Computed values

Pd12ZnAl3 in P4/mmm, tetragonal
functional: r2SCAN
NN Pd–Al separation: 2.71 Å
smallest palladium–palladium separation d_min: 2.73 Å
NN Pd–Zn separation: 2.74 Å

Rb4CrSe4 in P42/nmc, tetragonal
functional: r²SCAN+rVV10
Cr NQCC (absolute value): 5.35 MHz
highest-frequency Cr NQR line: 2.67 MHz
principal component of the electric field gradient at the selenium site: 12.6 ×10²¹ V/m²
quadrupole asymmetry parameter for selenium: 0.24

V2Pd2C in R-3m, rhombohedral
functional: r2SCAN
avg. Im ε_inter for λ from 800 to 2500 nm: 38

Sr2Ca5Mg in I4/mmm, tetragonal
functional: r2SCAN
calculated energy gap: 0.00 eV

VPd5Ag2 in I4/mmm, tetragonal
functional: r2SCAN
atomic volume: 15.3 A^3/atom

Cs3RbK2H6 in C2/m, monoclinic
functional: r²SCAN+rVV10
mean Bader charge on cesium atoms: 0.75 e
mean Bader charge on rubidium atoms: 0.77 e
mean Bader charge on potassium atoms: 0.79 e
mean Bader charge on hydrogen atoms: -0.77 e

Be2PN3 in Cmc21, orthorhombic
functional: r2SCAN
E(VB) − E(VB−1): 0.51 eV

YAg7F12 in P-1
functional: r2SCAN
atomic volume: 15.4 A^3/atom

HfNiCuAl in P63mc
functional: r2SCAN
principal component of the electric field gradient at the aluminum site: 4.17 ×10²¹ V/m²
quadrupole asymmetry parameter for aluminum: 0.00
Al NQCC (absolute value): 14.8 MHz
highest-frequency Al NQR line: 4.43 MHz

Ca2Pd3Sb4 in I4/mmm, tetragonal
functional: r2SCAN
R(450 nm): 34 %
R(550 nm): 51 %
R(633 nm): 62 %
R(650 nm): 63 %

RuBr4 in Cmmm
functional: r²SCAN+rVV10 shifted to the HSE06 gap
static index of refraction (electronic only): 2.86
ε_inf: 8.17
optical constant n at 589 nm: 2.84
zero-frequency electronic birefringence Δn(0): 0.661
birefringence value (Δn) at λ = 589 nm: 0.678
photon energy hν at the 1 per micron onset of direct absorption: 1.59 eV

Ba3NiSn2O9 in P-3m1, trigonal
functional: r²SCAN+U
worst-axis resistivity scaling figure of merit ρ0 × λ: 48.2 ×10⁻¹⁶ Ω m²
spin polarization P of the electric current: 100 %

AgZnNiF6 in C2/c, monoclinic
functional: r²SCAN+U
Curie point Tc: 68 K
TMF: 152 K
TCW: -132 K
magnon bandwidth: 86 meV
Dsw: 135 meV Å²
exchange stiffness: 0.48 pJ/m

RhNb4S8 in P63/mmc, hexagonal
functional: HSE06
calculated energy gap: 0.00 eV

Mg3HfZn4 in I4/mmm, tetragonal
functional: r2SCAN
worst-axis resistivity scaling figure of merit ρ0 × λ: 16.7 ×10⁻¹⁶ Ω m²

Y3Au4Si4 in Immm, orthorhombic
functional: r2SCAN
smallest silicon–silicon separation d_min: 2.34 Å
NN Au–Si separation: 2.39 Å
NN Y–Au separation: 3.12 Å
NN Y–Si separation: 3.14 Å

ZnBeSe2 in R3m, rhombohedral
functional: r2SCAN
mean Bader charge on zinc atoms: 0.82 e
mean Bader charge on beryllium atoms: 1.63 e
mean Bader charge on selenium atoms: -1.23 e

Pd5SnTe in P4/mmm, tetragonal
functional: r2SCAN
remark: metallic, and in good metals electrons carry most of the heat
bulk-to-shear modulus ratio: 5.35
speed of longitudinal sound waves: 4.03 km/s
speed of sound (transverse waves): 1.56 km/s
Debye velocity: 1.77 km/s
T_Debye: 202 K
minimum lattice thermal conductivity: 0.59 W/(m·K)

Fr2KNiF6 in I4/mmm, tetragonal
functional: r²SCAN+U
valence-band effective DOS at room temperature: 8.5e+20 per cm³
separation of the two highest valence bands in the VBM spin channel: 0.57 eV
energy separation between the spin-up and spin-down valence-band maxima: 0.53 eV

Na2HoTmSe4 in P2/m, monoclinic
functional: r²SCAN+rVV10
E_f: -1.99 eV/atom

Mg3Rh2Pd in Cmmm, orthorhombic
functional: r2SCAN
Re(ε) at 633 nm: -6.8
imaginary relative permittivity (2nk) at 633 nm: 18

BaLa4Cr4TiO15 in C2/c, monoclinic
functional: r²SCAN+U
E_f: -3.23 eV/atom

CrCu5Ga2 in P4/mmm, tetragonal
functional: r2SCAN
atomic volume: 12.6 A^3/atom

In2IrO6 in P42/mnm
functional: HSE06
largest sphere-integrated Ir moment magnitude: 0.42 Bohr magnetons